DFT results

When La2V2O7 (I4_1/a) is calculated with PBE+U, the max. atomic spin moment ms is 1.050 μ_B.